First-principles data

## A15 V<sub>3</sub>Sn in #223, biaxial ε<sub>∥</sub> = -1.5%, (111) plane
r2SCAN+SOC results
energy relative to the unstrained cell: 2.379 meV/atom
mean in-plane stress, positive in tension: -1.630 GPa

## Pd in Fm-3m, -0.75% biaxial strain in the (111) plane
GFN1-xTB (tight binding) results
energy relative to the unstrained cell: 0.287 meV/atom
mean in-plane stress, positive in tension: -0.601 GPa

## SnGeSeTe in #160, biaxial ε<sub>∥</sub> = -2%, (10-10) plane
r²SCAN results
energy relative to the unstrained cell: 4.344 meV/atom
mean in-plane stress, positive in tension: -1.240 GPa

## InGa<sub>5</sub>P<sub>2</sub>Sb<sub>4</sub> in #156, ε<sub>biax</sub> = +1.5% in the (0001) plane, all other strains zero
r²SCAN results
energy relative to the unstrained cell: 4.822 meV/atom
mean in-plane stress, positive in tension: 1.959 GPa

## L10 CoPt in P4/mmm, -1.5% biaxial strain in the (001) plane
PET-OMat-S (machine-learned potential) results
energy relative to the unstrained cell: 5.926 meV/atom
mean in-plane stress, positive in tension: -4.800 GPa

## RuCo<sub>2</sub>Ni in #8, biaxial ε<sub>∥</sub> = +3%, (010) plane
PET-OMat-S (machine-learned potential) results
energy relative to the unstrained cell: 22.04 meV/atom
mean in-plane stress, positive in tension: 9.881 GPa

## MnFe2Co4Pt2 in P3m1, -1% biaxial strain in the (0001) plane
MACE-MPA-0 (machine-learned potential) results
energy relative to the unstrained cell: 2.775 meV/atom
mean in-plane stress, positive in tension: -3.580 GPa

## Cd<sub>6</sub>S<sub>2</sub>Se<sub>3</sub>Te in #8, ε<sub>biax</sub> = +1.6% in the (001) plane, all other strains zero
MACE-MPA-0 (machine-learned potential) results
energy relative to the unstrained cell: 4.178 meV/atom
mean in-plane stress, positive in tension: 1.351 GPa

## Al₂GaInP₂SbAs in Cm, #8, ε_biax = -3% in the (010) plane
GGA-PBEsol results
energy relative to the unstrained cell: 18.14 meV/atom
mean in-plane stress, positive in tension: -3.979 GPa

## Cd<sub>4</sub>S<sub>2</sub>SeTe in #156, -1% uniaxial strain parallel to [0001]
GGA-PBEsol results
energy relative to the unstrained cell: 0.552 meV/atom
uniaxial stress, positive in tension: -0.568 GPa

## BaZnSi in #194, biaxial ε<sub>∥</sub> = -1.2%, (10-10) plane
MACE-MPA-0 (machine-learned potential) results
energy relative to the unstrained cell: 2.252 meV/atom
mean in-plane stress, positive in tension: -1.111 GPa

## Cd4Mg3S2Se5 in R3m, +1.2% biaxial strain in the (11-20) plane
r²SCAN results
energy relative to the unstrained cell: 2.246 meV/atom
mean in-plane stress, positive in tension: 1.444 GPa

## BaSrMg<sub>2</sub>In<sub>6</sub> in #21, ε<sub>biax</sub> = -4.5% in the (001) plane, all other strains zero
PET-OMat-S (machine-learned potential) results
energy relative to the unstrained cell: 35.74 meV/atom
mean in-plane stress, positive in tension: -4.831 GPa

## L10 TiIr, [001]–[100] shear strain: +3.6%
MACE-MPA-0 (machine-learned potential) results
energy relative to the unstrained cell: 3.718 meV/atom
shear stress: 2.239 GPa

## LuNb<sub>2</sub>Al<sub>4</sub> in #139, ε<sub>biax</sub> = +3% in the (001) plane, all other strains zero
PET-MAD-S 1.6 (machine-learned potential) results
energy relative to the unstrained cell: 25.89 meV/atom
mean in-plane stress, positive in tension: 7.363 GPa

## Cr in Im-3m, +1% biaxial strain in the (001) plane
MEAM (force field) results
energy relative to the unstrained cell: 2.821 meV/atom
mean in-plane stress, positive in tension: 3.738 GPa

## Al<sub>5</sub>B<sub>2</sub>P<sub>2</sub>As<sub>5</sub> in #160, biaxial ε<sub>∥</sub> = +3%, (0001) plane
GFN1-xTB (tight binding) results
energy relative to the unstrained cell: 16.20 meV/atom
mean in-plane stress, positive in tension: 4.328 GPa

## B19 VPt in #51, +3.6% uniaxial strain parallel to [100]
MACE-MPA-0 (machine-learned potential) results
energy relative to the unstrained cell: 16.69 meV/atom
uniaxial stress, positive in tension: 10.14 GPa

## rutile GeO2 in P42/mnm, +0.5% uniaxial strain along [100]
GGA-PBEsol results
energy relative to the unstrained cell: 0.103 meV/atom
uniaxial stress, positive in tension: 0.904 GPa

## cubic BaFeO<sub>3</sub>, +2.4% uniaxial strain parallel to [001]
MACE-MPA-0 (machine-learned potential) results
energy relative to the unstrained cell: 2.782 meV/atom
uniaxial stress, positive in tension: 2.765 GPa

## ScBi3Sb2Te9 in P3m1, +1% uniaxial strain along [11-20], other dimensions held
SevenNet-l3i5+D3(BJ) (machine-learned potential) results
energy relative to the unstrained cell: 0.606 meV/atom
uniaxial stress, positive in tension: 0.594 GPa

## InBi in P4/nmm, +2.4% biaxial strain in the (110) plane, other dimensions held
r²SCAN results
remark: doubtful
energy relative to the unstrained cell: 7.056 meV/atom

## SnGe<sub>7</sub>C<sub>2</sub> in #119, -0.75% uniaxial strain parallel to [100]
r²SCAN results
energy relative to the unstrained cell: 0.323 meV/atom
uniaxial stress, positive in tension: -0.827 GPa

## SrSnO3 in Imma, +1.2% uniaxial strain along [010]
PBEsol+D3(BJ) results
energy relative to the unstrained cell: 1.268 meV/atom
uniaxial stress, positive in tension: 2.521 GPa